Computed values

Task: estimate the optB88-vdW//rev-vdW-DF2 result for the reaction Rh(acac)(CO)2* + O* → Rh(acac)(CO)* + CO2* on Rh(111) precovered with 7.6 O per nm² (1.57 nm² cell, acac: acetylacetonate) (remark: the same calculation in rev-vdW-DF2 missed its lab check on clean surfaces' barriers; the layer rearranges into a higher form than its reference, and a lower one may exist; the search may have missed a lower arrangement of the layer; the barrier may be too low, as DFT didn't follow the whole path; DFT didn't follow the whole path).
Answer: reaction barrier referenced to the separately adsorbed reactants 0.92 eV

Task: estimate the r²SCAN+rVV10//rev-vdW-DF2 result for the reaction (MeCp)* + O* → cyclo[C(CH2)CHCHCHCH]* + OH* on Ru(0001) (remark: the same calculation in rev-vdW-DF2 missed its lab check).
Answer: reaction barrier referenced to the separately adsorbed reactants 1.34 eV

Q: What does rev-vdW-DF2 give for the step in which adsorbed N₂H₄ and adsorbed O react to give adsorbed NH₂NH and adsorbed OH on Mo(110) (remark: this method missed its lab check; the barrier may be too low, as DFT didn't follow the whole path)?
A: The reaction barrier referenced to the separately adsorbed reactants is 0.69 eV.

Task: estimate the optB88-vdW//rev-vdW-DF2 result for the reaction Ir(EtCp)* + O* → Ir(cyclo[C(CHCH3)CHCHCHCH])* + OH* on Ir(211) (remark: the same calculation in rev-vdW-DF2 missed its lab check).
Answer: reaction barrier referenced to the separately adsorbed reactants 1.19 eV

Q: What does optB88-vdW//rev-vdW-DF2 give for the reaction Ta(N(CH3)2)4N* + H* → Ta(N(CH3)2)3N* + HN(CH3)2* on N-terminated ε-TaN(10-11) (remark: the same calculation in rev-vdW-DF2 missed its lab check)?
A: The reaction barrier referenced to the separately adsorbed reactants is 2.24 eV.

Task: estimate the RPBE//rev-vdW-DF2 result for NH* + O* → OH* + N* on the silicon-terminated (101̄2) surface of NbSi₂ (remark: the surface itself rearranges).
Answer: reaction barrier referenced to the separately adsorbed reactants 1.02 eV

Task: estimate the rev-vdW-DF2 result for the NH₃(a) + F(a) → NH₂(a) + HF(a) step at the silicon-terminated (011) plane of the MnP-type phase of RhSi (indexed with b < a < c) (remark: this method missed its lab check; the saddle is mainly another motion than the bond's breaking; the top lies below the separated reactants or products).
Answer: reaction barrier referenced to the separately adsorbed reactants 1.39 eV

Q: What does rev-vdW-DF2 give for the reaction Al(CH3CH(CH2)CH3)3Cl* + ScCp2* → Sc(CH3CH(CH2)CH3)Cp2* + Al(CH3CH(CH2)CH3)2Cl* on Al/Sc-terminated Al3Sc(111) (remark: this method missed its lab check)?
A: The reaction barrier referenced to the separately adsorbed reactants is 1.49 eV.

Q: What does RPBE//rev-vdW-DF2 give for the reaction Co(Cp)* + O* → Co(cyclo[CCHCHCHCH])* + OH* on Co(0001)?
A: The reaction barrier referenced to the separately adsorbed reactants is 1.63 eV.

Task: estimate the optB88-vdW//rev-vdW-DF2 result for the reaction CH3* + O* → CH2* + OH* on Cu(111) (remark: the same calculation in rev-vdW-DF2 missed its lab check).
Answer: reaction barrier referenced to the separately adsorbed reactants 1.19 eV

Task: estimate the r²SCAN+rVV10//rev-vdW-DF2 result for the elementary step MoCl₅* + SiI₃* → MoCl₄* + SiClI₃* on Si-terminated Mo₃Si(110) (remark: the same calculation in rev-vdW-DF2 missed its lab check).
Answer: reaction barrier referenced to the separately adsorbed reactants 0.96 eV

Task: estimate the rev-vdW-DF2 result for the reaction RuF5* + AlH2* → RuF4* + AlH2F* on Al-terminated RuAl(100) (remark: this method missed its lab check).
Answer: reaction barrier referenced to the separately adsorbed reactants 0.91 eV

Task: estimate the rev-vdW-DF2 result for the reaction NH₃* + Cl* → NH₂* + HCl* on Si-terminated tetragonal MoSi₂(112) (remark: this method missed its lab check; a lower minimum lies just before the saddle).
Answer: reaction barrier referenced to the separately adsorbed reactants 1.20 eV

Task: estimate the optB88-vdW//rev-vdW-DF2 result for the step in which adsorbed CH₃CN and adsorbed O react to give adsorbed CH₂CN and adsorbed OH on Ni(111) (remark: the same calculation in rev-vdW-DF2 missed its lab check).
Answer: reaction barrier referenced to the separately adsorbed reactants 1.29 eV

Task: estimate the r²SCAN+rVV10//rev-vdW-DF2 result for the reaction WH2Cp2* + H* → WH2(Cp)* + CpH* on W(110) (remark: the same calculation in rev-vdW-DF2 missed its lab check; the barrier may be far too high, as the path may not begin at the reactant's lowest pose; only an estimate, as no saddle converged).
Answer: reaction barrier referenced to the separately adsorbed reactants 1.68 eV

Task: estimate the optB88-vdW//rev-vdW-DF2 result for the reaction Al(C2H5)3* + TiCpCl3* → Al(C2H5)3Cl* + TiCpCl2* on Al-terminated γ-TiAl(110) (remark: the same calculation in rev-vdW-DF2 missed its lab check; only an estimate, as no saddle converged).
Answer: reaction barrier referenced to the separately adsorbed reactants 0.28 eV

Q: What does optB88-vdW//rev-vdW-DF2 give for the reaction Ti(CH3CH(CH3)O)2* + H* → Ti(CH3CH(CH3)O)* + CH3CH(CH3)OH* on Al-terminated Al3Ti(110) (remark: the same calculation in rev-vdW-DF2 missed its lab check; the saddle is only one stage's, and another may be higher; DFT didn't follow the whole path)?
A: The reaction barrier referenced to the separately adsorbed reactants is 2.17 eV.

Task: estimate the r²SCAN+rVV10//rev-vdW-DF2 result for the elementary step WOCl₄(ads) + Si(ads) → WOCl₃(ads) + SiCl(ads) on tetragonal WSi₂(112) with Si termination (remark: the same calculation in rev-vdW-DF2 missed its lab check; the saddle has no imaginary mode on a rigid slab; the barrier may be far too high, as the path may not begin at the reactant's lowest pose).
Answer: reaction barrier referenced to the separately adsorbed reactants 0.48 eV